Q: What does optB88-vdW//rev-vdW-DF2 give for Ru(CH3C(CH)C(CH2)CH3)(CO)3 on Ru(0001) (remark: the same calculation in rev-vdW-DF2 missed its lab check)?
A: The formation energy ΔE_f with respect to solid ruthenium and gaseous CH4, H2O and H2 is 7.61 eV.